formula; symmetry; system; method; remark; substitution energy E_sub [eV]
Zr2CN; R-3m; B-on-C substitution, 1 in 7; PBEsol; -; 0.99
Li5GaN2Te; P4/mmm; Sb-on-Te substitution, 1 in 4; PBE; doubtful: it includes the strain energy of another functional's geometry; 1.67
Sc5GaN6; C2/m; Sn-on-Sc substitution (site 1 of 3), 1 in 10; PBEsol; -; 5.08
ordered AgGaTe0.5Se1.5; Fmm2; Mg-on-Ga substitution, 1 in 8; PBEsol; -; -0.84
post-perovskite calcium iridate; -; Ta-on-Ir substitution, 1 in 6; r²SCAN; doubtful: it includes the strain energy of another functional's geometry; -7.30
ordered Si0.625Ge0.375; P-43m; As-on-Si substitution (next to 4 Si), 1 in 40; r²SCAN; -; 0.53
Na2SnWO6; R-3; Mo substituting for W, 1 in 4; BLYP; doubtful: it includes the strain energy of another functional's geometry; 1.25
Ga4AlSb5; Cm; Si substituting for Sb (site 1 of 5), 1 in 15; PBEsol; doubtful; 0.57
ordered AlTe0.5Se0.5; -; Sb-on-Se substitution in a sheet, 1 in 9; PBEsol; -; 2.15
EuCd2As2; P-3m1; Ba-on-Eu substitution, 1 in 6; PET-OMat-S (machine-learned potential); -; 0.19
willemite-II Si3N4; I-43d; Ga substituting for Si, 1 in 12; SevenNet-0 (machine-learned potential); -; 2.64
1T-SnSe2; P-3m1; I substituting for Se, 1 in 18; LDA; doubtful: it includes the strain energy of another functional's geometry; -0.44
Mg2TiGeO6; R3; F-on-O substitution (site 2 of 2), 1 in 24; PW91; doubtful: it includes the strain energy of another functional's geometry; 0.18
gallium phosphide; R-3m; In-on-Ga substitution, 1 in 26; r²SCAN+D3(BJ); -; 0.48
NbMoCo4; F-43m; Ta substituting for Nb, 1 in 4; PET-OMat-S (machine-learned potential); -; -0.24
PtPdSi2; Pmn21; Au substituting for Pd, 1 in 8; PBE; -; 1.60
PtPdSi; I-4m2; Au substituting for Pt, 1 in 8; vdW-DF-cx; doubtful: it includes the strain energy of another functional's geometry; 1.38
Co3NiSi8; Pm-3m; Ge-on-Si substitution, 1 in 16; PBEsol; doubtful: it includes the strain energy of another functional's geometry; 0.69
ordered In0.5Al0.5As0.5Sb0.5; P3m1; Pb-on-In substitution, 1 in 9; PBEsol; doubtful; 0.95
YAgO2; P63/mmc; N-on-O substitution, 1 in 16; PBEsol; -; 5.00
ordered AlTe0.5Se0.25S0.25; P3m1; Sn-on-Al substitution (site 2 of 4), 1 in 16; PBEsol; doubtful: it includes the strain energy of another functional's geometry; 1.24
Zr3CN2; P-3m1; Ta substituting for Zr (next to 6 N), 1 in 12; PBEsol; -; 1.75
rock-salt ScN; Fm-3m; W substituting for Sc, 1 in 16; PBEsol; doubtful: it includes the strain energy of another functional's geometry; 2.51
InGa3Al2N6; P3m1; Cd-on-Al substitution (site 2 of 2), 1 in 6; r²SCAN; doubtful: it includes the strain energy of another functional's geometry; 5.43